Simulation summary

According to HSE06, a neutral vacant S site (Vac_{S}) (next to 1 In and 2 Sc) in a sheet of ScInS₃ (20-atom cell) (remark: doubtful) has an ionization energy of 6.61 eV. At the HSE06 level, As substituting for Sb (As_{Sb}) in trigonal BaSrAg₂Sb₂ in P3̄m1 (1 in 8) shows a calculated largest energy gap near the Fermi level of 0.487 eV and a calculated gap between the highest occupied and lowest unoccupied levels of 0.487 eV. According to HSE06, CuP3O8 in C2/m has a volume of 12.9 Å³ per atom. At the GW (G₀W₀@r2SCAN) level, tetragonal NaLiTe in P4/nmm shows a calculated minimum direct band gap of 3.854 eV. At the r²SCAN level, CrB-type molybdenum monoboride (100) (7.8 Å film) shows a work function φ of 4.36 eV. According to MACE-MPA-0 (machine-learned potential), a neutral vacant S site (Vac_{S}) (next to 3 Mg and 3 Sr) in trigonal Sr₂MgS₃ in P3̄m1 (24-atom cell, from the pure elements) has a ΔEf of 4.22 eV. At the TM level, the (0001) surface of Pt7Au2 in P-31m (20.6 Å film) shows a calculated bandgap energy of 0.00 eV. At the r²SCAN level, neutral antisite Zn on the Na sublattice (Zn_{Na}) in hexagonal NaZnP in P6₃/mmc (24-atom cell) shows a calculated gap between the highest occupied and lowest unoccupied levels of 0.000 eV. According to HSE06, Br substituting for Se (Br_{Se}) (site 1 of 2) in trigonal Zn₃Se₂Te in P3m1 (1 in 8) (remark: doubtful: it includes the strain energy of another functional's geometry) has an energy of substitution of 1.67 eV. At the HSE06+D3(BJ) level, 4Hb-tantalum(IV) selenide shows a near-Fermi-level density of states (DOS, window half-width ≈ 0.4 eV) of 0.427 states/eV per atom. According to GGA-PBEsol, cubic Nb₄SnSe₈ (001) in F4̄3m (5.3 Å film) has a calculated bandgap energy of 0.00 eV. At the HSE06 level, Al substituting for Pd (Al_{Pd}) (4-fold site) in trigonal Pd₂Si (dipalladium silicide) in P31m (1 in 18) shows a near-Fermi-level density of states (DOS, window half-width ≈ 0.4 eV) of 0.158 states/eV per atom.